DFT results

When CH3CO adsorbed on Ir(211) is calculated with optB88-vdW//rev-vdW-DF2 (remark: the same calculation in rev-vdW-DF2 missed its lab check), the formation energy (against CH4(g), H2O(g) and H2(g)) is 0.79 eV.

When a free-standing (100) film of 7 cation layers cut from polar orthorhombic (Pmn21) HfO2 (indexed on a 3.4 × 5.1 × 3.8 Å cell, bare) is calculated with r2SCAN+rVV10 (remark: not checked against measurements; it may have no barrier to the lower form; only metastable), the spacing between cation layers 1 and 2 (counted from the surface, mean of both faces) is 1.369 Å, the spacing between cation layers 2 and 3 (counted from the surface, mean of both faces) is 1.887 Å and the spacing between cation layers 3 and 4 (counted from the surface, mean of both faces) is 1.655 Å.

We ran HSE06 ΔSCF on r2SCAN+rVV10 geometries on a surface O atom (bonded to Si, and to Si of the adsorbate; 0.5 Å below the adsorbate-free surface's top heavy atom; one of 2 alike) beside the adsorbed product of the step O-H* + O-Si(SiCl3)Cl2* → (O)2Si(SiCl3)Cl* + HCl (earlier: Si2Cl6 binds at O-H and loses Cl as HCl; SiCl3 = trichlorosilyl) on OH-terminated amorphous SiO2 (4.1 OH nm⁻²) (coverage 0.69 per nm²) (remark: its lab check passed, but had no case like this; one small patch, and a learned potential made the glass; the surface is metastable, as it has a lower form; the product may have lower forms) and found that its core-level O 1s binding energy (from the vacuum level of the adsorbate-free surface, calibrated to one measured line) is 538.16 eV and its core-level O 1s binding-energy shift (relative to the substrate's own line) is -0.01 eV.

We ran r2SCAN+rVV10 on the reaction Si-O + NH3 → Si-NH2 + H-O of one molecule with one Si-O bond in amorphous-phase Al2SiO5 (at one 1.61 Å bond picked for a low transition state, with the attacked Si bonded to 4 O, and the leaving O to 1 Si and 1 Al at an angle of 122° to the bond) (remark: barely checked against measurements; a learned potential made the glass; other bonds change too; probably about 0.2 eV too low, to judge by coupled cluster on molecules; the search is unsure in glasses with a metal; includes the molecule's move from another atom, where it may react more easily; the attacked bond doesn't fully break) and found that its activation barrier (from the molecule's lowest state beside the bond) is 1.25 eV.